According to rev-vdW-DF2 on r2SCAN+rVV10 geometries, one N2 molecule in porous organosilicate glass (SiCOH) with two methyl groups to three Si (modelled as Si27C18O45H54) (at one cell's lowest site, centred 2.84 Å from the nearest atom of the undisturbed glass, closest contact N to H 2.73 Å) (remark: not checked against measurements; the glass is a bond-switching model) has an incorporation energy relative to the isolated gas species (negative if bound) of -0.21 eV.

According to PBEsol on r2SCAN geometries, interstitial Li in TaSi2 (P6222) (remark: not checked against measurements) has an impurity formation energy of Li with μ_Li = E_bulk(Li) of 2.67 eV.

According to DD-PBE0 on r2SCAN geometries, cobalt interstitial in amorphous SiO2 (charge state +2, EF at midgap, averaged over the lowest-energy site of each cell) (remark: not checked against measurements; a learned potential made the glass) has a solution energy relative to a free cobalt atom of -1.76 eV.

According to DD-PBE0 on r2SCAN geometries, an additional sodium atom in an amorphous Si-rich SiN:H matrix with 13 atomic percent hydrogen (charge state +1, EF at midgap, averaged over the lowest-energy site of each cell) (remark: not checked against measurements; the glass is a bond-switching model) has a solution energy relative to a free sodium atom of -1.77 eV.

According to PBE0-D3(BJ) on r2SCAN+rVV10 geometries, one NH3 molecule in organosilicate glass (SiCOH) with one methyl group to each Si (modelled as Si22C22O33H66) (at one cell's lowest site, centred 1.94 Å from the nearest atom of the undisturbed glass, closest contact H to H 2.29 Å) (remark: not checked against measurements; the glass is a bond-switching model) has an incorporation energy relative to the isolated gas species (negative if bound) of -0.35 eV.

According to r2SCAN, tungsten on the ruthenium site (W_Ru) in RuAl (Pm-3m) (rich conditions defined by equilibrium with the elemental solids or by vacancy formation energies falling to zero, other intermetallic or compound phases disregarded) (remark: not checked against measurements) has a heat of solution of bulk tungsten at the Ru-rich limit of 1.41 eV and a heat of solution of bulk tungsten at the Al-rich limit of -0.01 eV.

At the r2SCAN+rVV10 level, one Kr atom in hydrogenated a-SiCN containing 21 atom % H (Si46N32C26H28 supercell) (lowest-energy site in one cell, centered 1.69 Å from the nearest atom of the pristine glass, shortest contact Kr–H 2.55 Å) (remark: not checked against measurements; the glass is a bond-switching model; bonds of the glass change; counted from a lower form of the glass) shows an incorporation energy relative to the isolated gas species (negative if bound) of -0.27 eV and a solution-energy zero-point correction ΔE_ZPE of 0.01 eV.

According to PBEsol on rescaled r2SCAN geometries, the bound H–vacancy pair, with the vacancy on the B site, in TiB2 (P6/mmm) (hydrogen uptake from gaseous H2 at a site bordered by 1 B, counting the cost of creating the vacancy by moving one B to its elemental phase) (remark: not checked against measurements) has an E_sol (no ZPE) of 2.95 eV and a solution energy with zero-point vibrational energy (ZPVE) evaluated at the r2SCAN level of 3.01 eV.

According to PBEsol on rescaled r2SCAN geometries, H trapped at a vacancy of Ti in TiC (Fm-3m) (H next to 5 Ti, host C displaced off the lattice sites, including the vacancy's formation, H taken from H2 gas, removed Ti referred to the pure element) (remark: not checked against measurements) has an E_sol (no ZPE) of 4.92 eV and a solution energy with zero-point vibrational energy (ZPVE) evaluated at the r2SCAN level of 4.96 eV.

According to RPBE on r2SCAN geometries, an extra Nb atom in amorphous TiN (relaxed from the largest voids, mean over sites) (remark: not checked against measurements; a learned potential made the glass; the glass settled further at some sites) has a solution energy with bulk niobium as the reference state of -0.04 eV.

According to r2SCAN+rVV10 on r2SCAN geometries, bismuth interstitial in amorphous SiO2 (charge state +2, EF at midgap, averaged over the lowest-energy site of each cell) (remark: not checked against measurements; a learned potential made the glass) has a solution energy with bulk bismuth as the reference state of 3.93 eV and a solution energy relative to a free bismuth atom of 1.38 eV.

At the r2SCAN level, interstitial Mn in CoSi2 (Fm-3m) (remark: not checked against measurements) shows an impurity formation energy of Mn with μ_Mn = E_bulk(Mn) of -0.66 eV.

According to r2SCAN+rVV10, one CO molecule in amorphous SiO2 containing one OH for every six silicon atoms (simulated as Si36O75H6) (lowest-energy site in one cell, centered 3 Å from the nearest atom of the pristine glass, shortest O–O contact 3.06 Å) (remark: not checked against measurements; the glass is a bond-switching model) has an incorporation energy relative to the isolated gas species (negative if bound) of -0.29 eV and a solution-energy zero-point correction ΔE_ZPE of 0.03 eV.

According to optB86b-vdW on r2SCAN geometries, interstitial Cu in TaC (Fm-3m) (remark: not checked against measurements) has an impurity formation energy of Cu with μ_Cu = E_bulk(Cu) of 6.40 eV.

According to DD-PBE0 on r2SCAN geometries, iridium interstitial in amorphous Al2O3 (for q = 0, averaged over cells with only the lowest-energy site of each counted) (remark: not checked against measurements; a learned potential made the glass) has a solution energy relative to a free iridium atom of -2.00 eV.

At the PBE0-D3(BJ) on r2SCAN+rVV10 geometries level, one He atom in hydrogenated a-SiCN containing 39 atom % H (Si36N22C28H54 supercell) (lowest-energy site in one cell, centered 2.45 Å from the nearest atom of the pristine glass, shortest contact He–H 2.53 Å) (remark: not checked against measurements; the glass is a bond-switching model) shows an incorporation energy relative to the isolated gas species (negative if bound) of -0.03 eV.

According to r2SCAN, hydrogen in an interstitial position (H_i) in TaN (P-62m) (lowest-energy site, H coordinated by 4 Ta and 6 N, relative to gas-phase H2) (remark: not checked against measurements) has an E_sol (no ZPE) of 0.88 eV and a zero-point-corrected energy of solution ΔE_sol of 0.99 eV.

According to RPBE on r2SCAN geometries, Ag on Cu's site in CuAl2 (I4/mcm) (remark: not checked against measurements) has an Ag impurity formation energy, referenced to bulk Ag and bulk Cu of 0.82 eV.

At the rev-vdW-DF2 on r2SCAN+rVV10 geometries level, one He atom in amorphous Al2SiO5 (at one cell's lowest site, centred 2.55 Å from the nearest atom of the undisturbed glass, closest contact He to O 2.58 Å) (remark: not checked against measurements; a learned potential made the glass) shows an incorporation energy relative to the isolated gas species (negative if bound) of 0.07 eV.

At the rev-vdW-DF2 on r2SCAN+rVV10 geometries level, one CO molecule in densified form of amorphous SiO2 (lowest-energy site in one cell, centered 2.85 Å from the nearest atom of the pristine glass, shortest contact C–O 2.77 Å) (remark: not checked against measurements; the glass is a bond-switching model) shows an incorporation energy relative to the isolated gas species (negative if bound) of -0.10 eV.

According to PBEsol on r2SCAN geometries, cobalt on the niobium site (Co_Nb) in Nb4N3 (I4/mmm) (most stable of the symmetry-inequivalent sites) (remark: not checked against measurements) has a Co impurity formation energy, referenced to bulk Co and bulk Nb of 2.81 eV.

According to r2SCAN+rVV10, one He atom in BPSG with an atomic ratio B:P:Si = 3:2:14 (modeled as Si28B6P4O75) (lowest-energy site in one cell, centered 3.15 Å from the nearest atom of the pristine glass, shortest contact He–O 3.16 Å) (remark: not checked against measurements; the glass is a bond-switching model) has an incorporation energy relative to the isolated gas species (negative if bound) of -0.05 eV and a solution-energy zero-point correction ΔE_ZPE of 0.01 eV.

At the rev-vdW-DF2 on r2SCAN+rVV10 geometries level, one H2 molecule in a-SiOₓ (x = 1.75, Si40O70 model) (lowest-energy site in one cell, centered 3.14 Å from the nearest atom of the pristine glass, shortest contact H–O 2.94 Å) (remark: not checked against measurements; the glass is a bond-switching model) shows an incorporation energy relative to the isolated gas species (negative if bound) of -0.15 eV.

At the PBEsol on r2SCAN geometries level, an extra Sn atom in amorphous fluorosilicate glass (SiOF) with 7% F (charge state +1, EF at midgap, averaged over the lowest-energy site of each cell) (remark: not checked against measurements; the glass is a bond-switching model) shows a solution energy with bulk tin as the reference state of 2.31 eV and a solution energy relative to a free tin atom of -1.26 eV.

At the RPBE on r2SCAN geometries level, zinc on the silicon site (Zn_Si) in Ti5Si3 (P6_3/mcm) (remark: not checked against measurements) shows a Zn impurity formation energy, referenced to bulk Zn and bulk Si of 1.80 eV.

According to PBE0-D3(BJ) on r2SCAN+rVV10 geometries, one HF molecule in non-crystalline SiOCN with 11 atom % H (represented by Si40O40N18C10H14) (lowest-energy site in one cell, centered 2.18 Å from the nearest atom of the pristine glass, shortest contact H–O 1.50 Å) (remark: not checked against measurements; the glass is a bond-switching model; for the intact gas, which may also react with the glass) has an incorporation energy relative to the isolated gas species (negative if bound) of -0.70 eV.

According to RPBE on rescaled r2SCAN geometries, C trapped at a vacancy of Si in TiSi2 (Fddd) (C next to 3 Si and 1 Ti, including the vacancy's formation, C taken from CH4 with release of H2, removed Si referred to the pure element) (remark: not checked against measurements) has an E_sol (no ZPE) of 4.42 eV and a solution energy with zero-point vibrational energy (ZPVE) evaluated at the r2SCAN level of 3.86 eV.

At the DD-PBE0 on r2SCAN geometries level, a single Li impurity in organosilicate low-k glass (SiCOH) with one methyl group for each three Si (charge state +1, EF at midgap, averaged over the lowest-energy site of each cell) (remark: not checked against measurements; the glass is a bond-switching model) shows a solution energy relative to a free lithium atom of -3.58 eV.

At the DD-PBE0 on r2SCAN geometries level, sodium interstitial in amorphous TeO2 (charge state +1, EF at midgap, averaged over the lowest-energy site of each cell) (remark: not checked against measurements; a learned potential made the glass) shows a solution energy relative to a free sodium atom of -3.32 eV.

According to r2SCAN, oxygen in an interstitial position (O_i) in TiAlN2 (I4_1/amd) (most stable site, O takes a site of N and pushes that atom out, O next to 2 Al and 3 Ti and 1 N, host N displaced off the lattice sites, O taken from O2 gas) (remark: not checked against measurements) has an E_sol (no ZPE) of 0.53 eV and a zero-point-corrected energy of solution ΔE_sol of 0.57 eV.

According to rev-vdW-DF2 on r2SCAN+rVV10 geometries, one H2 molecule in organosilicate glass (SiCOH) with CH2 as a quarter of its bridges (modelled as Si32C16O48H32) (at one cell's lowest site, centred 2.91 Å from the nearest atom of the undisturbed glass, closest contact H to H 2.79 Å) (remark: not checked against measurements; the glass is a bond-switching model) has an incorporation energy relative to the isolated gas species (negative if bound) of -0.15 eV.

At the r2SCAN+rVV10 on rescaled r2SCAN geometries level, interstitial C in ZrN (Fm-3m) (most stable site, C takes a site of N and pushes that atom out, C next to 1 N, host N displaced off the lattice sites, C taken from diamond) (remark: not checked against measurements) shows an E_sol (no ZPE) of 4.05 eV.